Calculated properties

formula	space group	case	functional	remark	result
Sc9In3O2	P-3m1	-	r²SCAN, with independent particles	-	Im(ñ) of the film at 365 nm 1.93; film n at 365 nm 1.99
Rh₆FeMg₅	#123	-	r²SCAN, for the best-conducting or the mean polarisation	above a zero of ε1 at 7.37 eV that is too damped to count	energy of the lowest-lying plasmon mode for the most conducting or the mean polarization 15.34 eV
Ti₅Si₄	#92	-	r²SCAN, for the best-conducting or the mean polarisation	above a zero of ε1 at 0.88 eV that is too damped to count	energy of the lowest-lying plasmon mode for the most conducting or the mean polarization 18.82 eV
CrLiP₂O₇	#5	(201̄) slab	r²SCAN+U	may be polar	specific surface energy 1.4 J m-2
ZnAg₃La₂	#8	-	DFT-r2SCAN	-	rigidity modulus 17 GPa; elastic modulus 46 GPa
ilmenite NbLiO₃	-	-	PBEsol, with HSE06's band energies	-	μ(m*_DOS/m_0)^(3/2) for holes 170 cm²/Vs; in-plane hole mobility (ab plane of a tetragonal, trigonal or hexagonal crystal) 10 cm²/Vs
Ruddlesden–Popper Zr₂Ba₃O₇	-	-	r²SCAN0	without LO-TO splitting	top zone-centre optical mode 683 1/cm
WUO₅	#54	-	DFT-r2SCAN	-	total magnetic moment per atom 0.0 μB/atom